r2SCAN with half a core hole gives an O atom (neighbours Ga at 1.88 Å (which has 4 O), Ga at 1.93 Å (5 O), Zn at 2.17 Å (5 O), In at 2.29 Å (6 O)) in non-crystalline In–Ga–Zn oxide with [In]:[Ga]:[Zn] = 2:3:1 (sample 5, generated by quenching, no defect introduced, smeared by 1 eV, energy axis anchored to the peak position measured for ZnO) (remark: not checked against measurements; a learned potential made the glass) an O K-edge absorption intensity at the top of peak 1 of 3 (as a cross section) of 1.02 Mb, an absolute height of the 2nd of 3 peaks in the oxygen K-edge absorption spectrum of 1.01 Mb and an O K-edge NEXAFS cross section at the 3rd of 3 maxima of 0.91 Mb.
LAK with a full core hole on r2SCAN geometries gives an O atom (neighbours Ga at 1.85 Å (which has 4 O), Ga at 1.88 Å (5 O), Ga at 1.99 Å (5 O)) in non-crystalline In–Ga–Zn oxide with [In]:[Ga]:[Zn] = 3:1:1 (sample 7, generated by quenching, no defect introduced, smeared by 1 eV, energy axis anchored to the peak position measured for ZnO) (remark: not checked against measurements; a learned potential made the glass) an O K-edge absorption intensity at the top of peak 1 of 3 (as a cross section) of 1.23 Mb, an absolute height of the 2nd of 3 peaks in the oxygen K-edge absorption spectrum of 0.62 Mb and an O K-edge NEXAFS cross section at the 3rd of 3 maxima of 0.44 Mb.
r2SCAN with half a core hole predicts that the mean spectrum of 8 random O atoms in non-crystalline In–Ga–Zn oxide with [In]:[Ga]:[Zn] = 3:2:1 (sample 1, generated by quenching, no defect introduced, smeared by 1 eV, energy axis anchored to the peak position measured for ZnO) (remark: not checked against measurements; a learned potential made the glass) has an O K-edge absorption intensity at the top of peak 1 of 2 (as a cross section) of 0.81 Mb and an absolute height of the 2nd of 2 peaks in the oxygen K-edge absorption spectrum of 0.87 Mb.
r2SCAN with half a core hole predicts that an O atom (neighbours In at 2.05 Å (which has 5 O), In at 2.09 Å (5 O), In at 2.21 Å (6 O)) in amorphous InZnO_x (In/Zn = 1/1) (sample 7, generated by quenching, no defect introduced, smeared by 1 eV, energy axis anchored to the peak position measured for ZnO) (remark: not checked against measurements; a learned potential made the glass) has an O K-edge absorption intensity at the top of peak 1 of 4 (as a cross section) of 0.83 Mb, an absolute height of the 2nd of 4 peaks in the oxygen K-edge absorption spectrum of 0.82 Mb, an O K-edge NEXAFS cross section at the 3rd of 4 maxima of 0.81 Mb and an O K-edge absorption cross section at the 4th of 4 peaks of 0.47 Mb.
LAK with a full core hole on r2SCAN geometries predicts that an O atom (neighbours Zn at 1.93 Å (which has 4 O), In at 2.07 Å (6 O), In at 2.10 Å (5 O)) in amorphous InZnO_x (In/Zn = 5/1) (sample 6, generated by quenching, no defect introduced, smeared by 1 eV, energy axis anchored to the peak position measured for ZnO) (remark: not checked against measurements; a learned potential made the glass) has an O K-edge absorption intensity at the top of peak 1 of 4 (as a cross section) of 0.88 Mb, an absolute height of the 2nd of 4 peaks in the oxygen K-edge absorption spectrum of 0.65 Mb, an O K-edge NEXAFS cross section at the 3rd of 4 maxima of 0.60 Mb and an O K-edge absorption cross section at the 4th of 4 peaks of 0.37 Mb.
r2SCAN with half a core hole gives an O atom (neighbours In at 2.07 Å (which has 4 O), In at 2.14 Å (5 O), In at 2.17 Å (5 O); 2.42 Å from the defect) at an O vacancy (charge 0; the missing O was bonded to 4 In; nearest metals In at 1.8 Å, In at 2.0 Å, In at 2.4 Å, In at 2.7 Å and In at 3.9 Å) in non-crystalline In–Ga–Zn oxide with [In]:[Ga]:[Zn] = 10:1:1 (spectrum broadened by 1 eV, photon energies calibrated using the experimental ZnO peak) (remark: not checked against measurements; a learned potential made the glass) an O K-edge absorption intensity at the top of peak 1 of 3 (as a cross section) of 0.98 Mb, an absolute height of the 2nd of 3 peaks in the oxygen K-edge absorption spectrum of 0.70 Mb and an O K-edge NEXAFS cross section at the 3rd of 3 maxima of 0.80 Mb.
r2SCAN with a full core hole gives an O atom (neighbours Ga at 1.86 Å (which has 4 O), Zn at 1.88 Å (4 O), Zn at 1.98 Å (4 O)) in InGaZnO4 (amorphous, low density, 5.53 g/cm³) (sample 5, generated by quenching, no defect introduced, smeared by 1 eV, energy axis anchored to the peak position measured for ZnO) (remark: not checked against measurements; a learned potential made the glass) an O K-edge absorption intensity at the top of peak 1 of 4 (as a cross section) of 1.01 Mb, an absolute height of the 2nd of 4 peaks in the oxygen K-edge absorption spectrum of 1.02 Mb, an O K-edge NEXAFS cross section at the 3rd of 4 maxima of 0.63 Mb and an O K-edge absorption cross section at the 4th of 4 peaks of 0.46 Mb.
LAK with a full core hole on r2SCAN geometries predicts that an O atom (neighbours Zn at 2.01 Å (which has 4 O), In at 2.10 Å (4 O), In at 2.23 Å (5 O), In at 2.28 Å (6 O)) in non-crystalline In–Ga–Zn oxide with [In]:[Ga]:[Zn] = 2:1:2 (sample 6, generated by quenching, no defect introduced, smeared by 1 eV, energy axis anchored to the peak position measured for ZnO) (remark: not checked against measurements; a learned potential made the glass) has an O K-edge absorption intensity at the top of peak 1 of 3 (as a cross section) of 1.07 Mb, an absolute height of the 2nd of 3 peaks in the oxygen K-edge absorption spectrum of 0.71 Mb and an O K-edge NEXAFS cross section at the 3rd of 3 maxima of 0.51 Mb.
LAK with a full core hole on r2SCAN geometries gives an O atom (neighbours Ga at 1.89 Å (which has 4 O), Ga at 1.91 Å (5 O), Ga at 1.98 Å (5 O), Zn at 2.12 Å (4 O); 3.74 Å from the defect) at an O vacancy (charge +2; the missing O was bonded to 2 Ga and 1 Zn; nearest metals Zn at 2.2 Å, Ga at 2.9 Å, Ga at 3.4 Å, Ga at 3.4 Å and Zn at 3.4 Å) in amorphous Ga-Zn oxide (Ga:Zn = 2:1) (1 eV broadening, energy scale calibrated to ZnO's measured peak) (remark: not checked against measurements; a learned potential made the glass; includes a lasting rearrangement of the glass) an O K-edge absorption intensity at the top of peak 1 of 4 (as a cross section) of 1.37 Mb, an absolute height of the 2nd of 4 peaks in the oxygen K-edge absorption spectrum of 0.74 Mb, an O K-edge NEXAFS cross section at the 3rd of 4 maxima of 0.62 Mb and an O K-edge absorption cross section at the 4th of 4 peaks of 0.64 Mb.
LAK with a full core hole on r2SCAN geometries gives an O atom (neighbours Zn at 2.01 Å (which has 4 O), Zn at 2.04 Å (5 O), Zn at 2.09 Å (4 O), In at 2.21 Å (5 O)) in amorphous In-Zn oxide (In:Zn = 1:2) (defect-free, quenched sample 4, 1 eV broadening, energy scale calibrated to ZnO's measured peak) (remark: not checked against measurements; a learned potential made the glass) an O K-edge absorption intensity at the top of peak 1 of 3 (as a cross section) of 1.02 Mb, an absolute height of the 2nd of 3 peaks in the oxygen K-edge absorption spectrum of 1.06 Mb and an O K-edge NEXAFS cross section at the 3rd of 3 maxima of 0.37 Mb.
r2SCAN with a full core hole gives an O atom (neighbours Ga at 1.86 Å (which has 4 O), Ga at 1.93 Å (4 O), Ga at 1.97 Å (4 O); 1.86 Å from the defect) at an O vacancy (charge +2; the missing O was bonded to 2 Ga and 1 Zn; nearest metals Ga at 2.0 Å, Ga at 2.4 Å, Zn at 2.7 Å, Ga at 3.5 Å and Ga at 3.7 Å) in amorphous Ga-Zn oxide (Ga:Zn = 1:1) (1 eV broadening, energy scale calibrated to ZnO's measured peak) (remark: not checked against measurements; a learned potential made the glass) an O K-edge absorption intensity at the top of peak 1 of 3 (as a cross section) of 1.19 Mb, an absolute height of the 2nd of 3 peaks in the oxygen K-edge absorption spectrum of 1.11 Mb and an O K-edge NEXAFS cross section at the 3rd of 3 maxima of 0.45 Mb.
r2SCAN with half a core hole gives an O atom (neighbours Zn at 2.01 Å (which has 4 O), In at 2.19 Å (6 O), In at 2.21 Å (6 O), In at 2.23 Å (6 O)) in amorphous In-Ga-Zn oxide (In:Ga:Zn = 2:1:3) (defect-free, quenched sample 1, 1 eV broadening, energy scale calibrated to ZnO's measured peak) (remark: not checked against measurements; a learned potential made the glass) an O K-edge absorption intensity at the top of peak 1 of 3 (as a cross section) of 0.95 Mb, an absolute height of the 2nd of 3 peaks in the oxygen K-edge absorption spectrum of 1.03 Mb and an O K-edge NEXAFS cross section at the 3rd of 3 maxima of 0.98 Mb.
r2SCAN with a full core hole predicts that an O atom (neighbours Ga at 1.84 Å (which has 4 O), Zn at 1.91 Å (4 O), Zn at 1.93 Å (4 O)) in non-crystalline In–Ga–Zn oxide with [In]:[Ga]:[Zn] = 1:1:2 (sample 5, generated by quenching, no defect introduced, smeared by 1 eV, energy axis anchored to the peak position measured for ZnO) (remark: not checked against measurements; a learned potential made the glass) has a X-ray absorption cross section at the single peak of the oxygen K edge of 1.02 Mb.
r2SCAN with half a core hole predicts that an O atom (neighbours Ga at 1.88 Å (which has 5 O), Ga at 1.91 Å (6 O), Ga at 2.02 Å (5 O)) in non-crystalline In–Ga–Zn oxide with [In]:[Ga]:[Zn] = 1:4:1 (sample 1, generated by quenching, no defect introduced, smeared by 1 eV, energy axis anchored to the peak position measured for ZnO) (remark: not checked against measurements; a learned potential made the glass) has an O K-edge absorption intensity at the top of peak 1 of 2 (as a cross section) of 1.16 Mb and an absolute height of the 2nd of 2 peaks in the oxygen K-edge absorption spectrum of 1.20 Mb.
r2SCAN with a full core hole gives an O atom (neighbours Ga at 1.78 Å (which has 4 O), Ga at 1.83 Å (4 O), Zn at 2.00 Å (4 O)) in amorphous GaZnO_x (Ga/Zn = 1/5) (sample 1, generated by quenching, no defect introduced, smeared by 1 eV, energy axis anchored to the peak position measured for ZnO) (remark: not checked against measurements; a learned potential made the glass) an O K-edge absorption intensity at the top of peak 1 of 3 (as a cross section) of 1.14 Mb, an absolute height of the 2nd of 3 peaks in the oxygen K-edge absorption spectrum of 0.62 Mb and an O K-edge NEXAFS cross section at the 3rd of 3 maxima of 0.38 Mb.
r2SCAN with half a core hole gives an O atom (neighbours Ga at 1.84 Å (which has 4 O), In at 2.10 Å (5 O), In at 2.11 Å (5 O)) in amorphous In-Ga oxide (In:Ga = 2:1) (defect-free, quenched sample 8, 1 eV broadening, energy scale calibrated to ZnO's measured peak) (remark: not checked against measurements; a learned potential made the glass) a X-ray absorption cross section at the single peak of the oxygen K edge of 1.11 Mb.
LAK with a full core hole on r2SCAN geometries gives an O atom (of a hydroxyl; neighbours Ga at 1.87 Å (which has 4 O), Ga at 1.99 Å (5 O); H at 0.969 Å; 0.97 Å from the defect) at interstitial H (charge +1; as a hydroxyl; nearest metals Ga at 2.4 Å, Ga at 2.5 Å, Ga at 2.6 Å, Ga at 3.0 Å and Ga at 3.4 Å) in amorphous InGaO_x (In/Ga = 1/5) (spectrum broadened by 1 eV, photon energies calibrated using the experimental ZnO peak) (remark: not checked against measurements; a learned potential made the glass) an O K-edge absorption intensity at the top of peak 1 of 2 (as a cross section) of 1.66 Mb and an absolute height of the 2nd of 2 peaks in the oxygen K-edge absorption spectrum of 0.78 Mb.
r2SCAN with half a core hole gives an O atom (neighbours Ga at 1.84 Å (which has 3 O), Ga at 1.86 Å (4 O), Zn at 1.87 Å (4 O); 2.96 Å from the defect) at an O vacancy (charge 0; the missing O was bonded to 3 Ga; nearest metals Ga at 1.5 Å, Ga at 1.6 Å, Ga at 2.2 Å, Ga at 3.4 Å and Ga at 3.7 Å) in amorphous GaZnO_x (Ga/Zn = 5/1) (spectrum broadened by 1 eV, photon energies calibrated using the experimental ZnO peak) (remark: not checked against measurements; a learned potential made the glass) an O K-edge absorption intensity at the top of peak 1 of 2 (as a cross section) of 1.13 Mb and an absolute height of the 2nd of 2 peaks in the oxygen K-edge absorption spectrum of 0.44 Mb.
r2SCAN with half a core hole gives an O atom (of a hydroxyl; neighbours Zn at 1.97 Å (which has 5 O), Zn at 2.07 Å (5 O), Zn at 2.09 Å (5 O); H at 0.970 Å; 0.97 Å from the defect) at interstitial H (charge +1; as a hydroxyl; nearest metals Zn at 2.4 Å, Zn at 2.4 Å, Zn at 2.5 Å, Zn at 2.7 Å and In at 2.7 Å) in amorphous In-Ga-Zn oxide (In:Ga:Zn = 1:1:4) (1 eV broadening, energy scale calibrated to ZnO's measured peak) (remark: not checked against measurements; a learned potential made the glass) an O K-edge absorption intensity at the top of peak 1 of 2 (as a cross section) of 1.40 Mb and an absolute height of the 2nd of 2 peaks in the oxygen K-edge absorption spectrum of 0.99 Mb.
r2SCAN with half a core hole gives an O atom (neighbours Ga at 1.91 Å (which has 4 O), Ga at 1.92 Å (4 O), In at 2.26 Å (5 O); 1.64 Å from the defect) at an O vacancy (charge +2; the missing O was bonded to 3 Ga; nearest metals Ga at 1.9 Å, Ga at 2.1 Å, Ga at 2.4 Å, Ga at 3.1 Å and In at 3.3 Å) in amorphous InGaO_x (In/Ga = 1/2) (spectrum broadened by 1 eV, photon energies calibrated using the experimental ZnO peak) (remark: not checked against measurements; a learned potential made the glass) an O K-edge absorption intensity at the top of peak 1 of 3 (as a cross section) of 1.37 Mb, an absolute height of the 2nd of 3 peaks in the oxygen K-edge absorption spectrum of 0.42 Mb and an O K-edge NEXAFS cross section at the 3rd of 3 maxima of 0.47 Mb.
r2SCAN with half a core hole gives an O atom (neighbours Ga at 1.89 Å (which has 4 O), Zn at 2.00 Å (4 O), Ga at 2.03 Å (5 O), In at 2.24 Å (6 O)) in non-crystalline In–Ga–Zn oxide with [In]:[Ga]:[Zn] = 2:2:1 (sample 7, generated by quenching, no defect introduced, smeared by 1 eV, energy axis anchored to the peak position measured for ZnO) (remark: not checked against measurements; a learned potential made the glass) an O K-edge absorption intensity at the top of peak 1 of 3 (as a cross section) of 1.34 Mb, an absolute height of the 2nd of 3 peaks in the oxygen K-edge absorption spectrum of 1.13 Mb and an O K-edge NEXAFS cross section at the 3rd of 3 maxima of 0.59 Mb.
r2SCAN with half a core hole predicts that an O atom (of a hydroxyl; neighbours Zn at 1.91 Å (which has 4 O), In at 2.16 Å (5 O), In at 2.17 Å (6 O); H at 1.073 Å; 1.07 Å from the defect) at interstitial H (charge +1; as a hydroxyl; nearest metals Zn at 2.4 Å, Zn at 2.5 Å, In at 2.6 Å, In at 2.7 Å and In at 2.7 Å) in amorphous InZnO_x (In/Zn = 1/3) (spectrum broadened by 1 eV, photon energies calibrated using the experimental ZnO peak) (remark: not checked against measurements; a learned potential made the glass) has an O K-edge absorption intensity at the top of peak 1 of 2 (as a cross section) of 0.77 Mb and an absolute height of the 2nd of 2 peaks in the oxygen K-edge absorption spectrum of 1.51 Mb.
r2SCAN with half a core hole predicts that an O atom (neighbours Ga at 1.81 Å (which has 4 O), Ga at 1.84 Å (4 O), Ga at 1.95 Å (4 O)) in amorphous Ga2O3 (sample 7, generated by quenching, no defect introduced, smeared by 1 eV, energy axis anchored to the peak position measured for ZnO) (remark: not checked against measurements; a learned potential made the glass) has an O K-edge absorption intensity at the top of peak 1 of 2 (as a cross section) of 1.20 Mb and an absolute height of the 2nd of 2 peaks in the oxygen K-edge absorption spectrum of 1.30 Mb.
r2SCAN with half a core hole predicts that an O atom (neighbours Zn at 1.94 Å (which has 4 O), Zn at 1.97 Å (5 O), Zn at 2.10 Å (5 O), In at 2.12 Å (6 O)) in amorphous InZnO_x (In/Zn = 1/5) (sample 2, generated by quenching, no defect introduced, smeared by 1 eV, energy axis anchored to the peak position measured for ZnO) (remark: not checked against measurements; a learned potential made the glass) has a X-ray absorption cross section at the single peak of the oxygen K edge of 1.13 Mb.